First-principles data

Task: estimate the optB88-vdW//rev-vdW-DF2 result for the surface reaction CHCHCCH_ads → CHCCHC_ads + H_ads on single-crystal Ir(100) (remark: the same calculation in rev-vdW-DF2 missed its lab check).
Answer: activation barrier from the adsorbed reactant 0.90 eV

Task: estimate the r2SCAN+rVV10//rev-vdW-DF2 result for the reaction MoH2Cp2* → MoH2(Cp)* + (Cp)* on Si-terminated tetragonal MoSi2(112) precovered with 3.0 (Cp) per nm² (surface cell area 1.65 nm²) (remark: the same calculation in rev-vdW-DF2 missed its lab check on clean surfaces' barriers; the saddle has no imaginary mode on a rigid slab; the search may have missed a lower arrangement of the layer; a lower path may have been missed; DFT didn't follow the whole path).
Answer: activation barrier from the adsorbed reactant 2.02 eV and energy of the transition state relative to the gas-phase reactant 0.93 eV